DFT results

## amorphous InGaZnO4, O atom (neighbours Ga at 1.87 Å (which has 4 O), Ga at 1.96 Å (5 O), Ga at 2.02 Å (6 O), In at 2.21 Å (6 O)), defect-free, quenched sample 4, 1 eV broadening, energy scale calibrated to ZnO's measured peak
r2SCAN with a full core hole results
remark: not checked against measurements; a learned potential made the glass
peak cross-section of the O K-edge absorption (1st of 2 peaks): 1.08 Mb
peak cross-section of the O K-edge absorption (2nd of 2 peaks): 0.89 Mb